Q: What does PET-MAD-S 1.6 (machine-learned potential) give for In3GaO6 (R3) (-2.4% biaxial strain in the (11-20) plane)?
A: The strain energy is 12.77 meV per atom and the mean biaxial stress (tension positive) is -7.359 GPa.

Q: What does PBEsol give for germanium(II) sulfide (R3m, #160) (uniaxial strain ∥ [0001]: +1%)?
A: The strain energy is 0.196 meV per atom and the tension-positive uniaxial stress is 0.470 GPa.

Task: estimate the PET-MAD-S 1.6 (machine-learned potential) result for ZnMgO₂ (Pmn2₁, #31) (+1.6% (001) biaxial strain).
Answer: strain energy 3.628 meV per atom and mean biaxial stress (tension positive) 2.972 GPa

Task: estimate the GFN1-xTB (tight binding) result for Ti2CN (P4/mmm) (+1% biaxial strain in the (001) plane).
Answer: strain energy 2.846 meV per atom and mean biaxial stress (tension positive) 4.412 GPa